DFT results

ordered Hf0.5Zr0.5SnSe2Te2 (No. 12) by HSE06+D3(BJ) -> volume 26.2 Å3/atom